Computed values

SrGa2As2O7 [R32], (0001) surface plane by r2SCAN -> ionization potential 4.5 eV